Calculated properties

With Meep, on r2SCAN, we obtain for Al1 Ru1 Sc2 (space group P4/mmm) (gap: HSE06, wavelength: 365, period: 100, width: 30, height: 150) a wire-grid extinction ratio (ER) at λ = 365 nm of 32.2 dB and a wire-grid transmittance T at λ = 365 nm of 65 %.

With GGA-PBEsol, we obtain for trilithium tantalate (space group C2/m) a K_0 of 93 GPa.

With r²SCAN, we obtain for C2 Hf1 Lu1 (space group R-3m) an rms electron velocity at the Fermi level of 7.02 10⁵ m/s, a ħω_p,a of 6.36 eV, a b-axis plasma energy ħω_p of 6.36 eV and an ω_p (E ∥ c) of 6.21 eV.

Calculations on Mg5Si2N6 (space group C222) with HSE yield an E_f of -0.67 eV atom⁻¹.

Calculations on Sr7Pb2Be6Ti8O31 (space group C2) with r²SCAN yield a magnetic moment per atom of 0.00 μ_B/atom.

Calculations on Cd1 Ge1 Mg1 O4 (space group Pnma) with HSE yield a theoretical VBM–CBM gap of 3.79 eV.

With r²SCAN, we obtain for Fe7 Sb4 Ti5 (space group P-43m) a magnetic moment per atom of 0.19 μ_B/atom.

Calculations on Fe2 Pd1 (space group I4/mmm) with r²SCAN yield a magnetic moment per atom of 2.12 μ_B/atom.

With r²SCAN, we obtain for Al3 Co1 Cu1 (space group C2/m) (spin-orbit: if heavy) a ρ_ph(300 K) along the best-conducting direction (r2SCAN, SOC-corrected where applicable) of 5.43 uOhm cm, a resistivity along the most resistive direction divided by that along the least resistive (r²SCAN, any spin-orbit correction included) of 1.80, a ρ_ph(77 K) from Ziman's formula (r2SCAN, with any SOC correction) of 0.64 uOhm cm, a phonon-limited TCR at 300 K (r2SCAN, including any SOC correction) of 0.407 % per K, a τ_Drude (300 K, r2SCAN, SOC-corrected where applicable) of 32.8 fs and an intraband plasma energy at the r2SCAN level of 4.47 eV.

With G0W0 from r2SCAN (with r2SCAN's spin-orbit coupling added), we obtain for Ga2 O6 Rh1 Sc1 (space group P-3m1) a theoretical minimum direct band gap (G0W0+SOC) of 3.20 eV and a theoretical minimum direct gap minus fundamental gap from G0W0 with spin-orbit coupling of 0.09 eV.

With r²SCAN, we obtain for Ba11 F1 H24 K1 O3 Os1 Ru3 (space group Pm) an average volume per atom of 14.6 Å^3/atom.

Calculations on Ge1 Mn5 O18 Ti3 (space group Cm) with PBEsol+U, of the electrons alone, at long wavelengths yield a refr. index of 2.779 and a birefringence Δn of 0.584.

With Boltzmann equation in r2SCAN, we obtain for MgH2 (space group P-31m) (temperature: 300) an isotropic average of the lattice thermal conductivity at 300 K at the r2SCAN level of 19.7 W/m-K, a smallest principal value of the lattice thermal conductivity tensor at 300 K from the Boltzmann transport equation with r²SCAN of 19.65 W/m-K, a ratio of κ_L in the most conductive direction to that in the least conductive at 300 K (Boltzmann transport, r²SCAN) of 1.01, a mean relative phonon linewidth at 300 K (BTE, r2SCAN) of 1.10 % and a relative coherence contribution to the lattice thermal conductivity at 300 K (BTE, r2SCAN) of 0.95 %.

Calculations on B4 Hf2 N1 Zr1(01-18) surface (space group R-3m) with r²SCAN yield an E_vac − E_F of 3.77 eV.

Calculations on Ge1 O4 Ti1 (space group Cmmm) with an optimally tuned hybrid with spin-orbit coupling yield a theoretical VBM–CBM gap of 3.32 eV.

With r²SCAN, we obtain for N2 Sc3 Si1 (space group P63/mmc) a plasma frequency anisotropy ω_p,mid/ω_p,max along the principal axes of 1, a solar absorptance of a flat surface of 48 %, a daylight transmittance at a film thickness of 200 nm of 0.00 %, a localised surface plasmon Q factor (−ε_1/ε_2) for 555 nm light of 0.04, an optical reflectance for 555 nm light of 45 % and a reflectance difference between polarizations at 555 nm of 17 points.

Calculations on TiTa3B8 (space group P6/mmm) with r²SCAN yield a shear elastic modulus of 234 GPa and a tensile modulus of 559 GPa.

Calculations on As1 Co8 (space group I4/mmm) with r²SCAN yield a K_0 of 158 GPa.

Calculations on lead manganite (space group P63mc) with r2SCAN+U yield an E_f of -1.62 eV atom⁻¹.

Calculations on titanium(IV) oxide-II (space group Pbcn) with first-order quasi-harmonic phonons in HSE06 (with r2SCAN's k-mesh correction) yield a lowest eigenvalue of the HSE06 thermal expansion tensor α_ij at T = 300 K of 5.0 10⁻⁶/K.

Calculations on Cd4 Cu4 In1 Pd1 (space group R3m) with r2SCAN, from the optical spectrum yield a free-carrier plasma energy of 8.37 eV.

Calculations on Nb3O (space group R-3c) with r²SCAN yield a density of 8.22 g/cc, a formation energy ΔE_cp relative to the most competing phases of 142 meV per atom, a cohesive energy of the solid of 6.50 eV atom⁻¹ and a Fermi-level density of states of 0.62 per eV per atom.

With r2SCAN+rVV10, we obtain for Cl2 Ge1 Te1 (space group P21/m) an average volume per atom of 34.5 Å^3/atom.

Calculations on ordered K0.75Li0.25Si (space group Pnma) (temperature: 300) with GGA-PBEsol yield a lattice thermal conductivity κ_l parallel to c at T = 300 K from Boltzmann transport calculations with the PBEsol functional of 0.54 W/m-K.

Calculations on Ca1 La1 Pt1 (space group P4/mmm) with r²SCAN yield a shear elastic modulus of 21 GPa and a tensile modulus of 55 GPa.

With isotropic Eliashberg theory in r2SCAN, we obtain for Nb2V3Ge (space group P63/mmc) a superconducting critical temperature T_c from the isotropic Eliashberg equations of 11.4 K.

With r²SCAN, we obtain for O8 Sr1 Th1 V2 (space group Pc) a magnetic moment per atom of 0.00 μ_B/atom.

Calculations on N7 O1 Sn6(11-23) surface (space group R3m) with r²SCAN yield a surface energy σ of 1.16 J/m^2.

Calculations on BeB2S4 (space group I-4) with HSEsol yield a theoretical VBM–CBM gap of 3.12 eV.

With r2SCAN+rVV10, we obtain for the (010) surface of CsGa3Sb4 (space group C222) (remark: may be polar) a surface energy σ of 0.70 J/m^2.

With r²SCAN, we obtain for ScHfMn2Co4 (space group P4/mmm) a magnetic moment per atom of 1.20 μ_B/atom.

Calculations on calcium silicon nitride (space group Pna21) with r2SCAN, of the electrons alone, at long wavelengths yield a birefringence Δn of 0.021 and a refr. index of 2.118.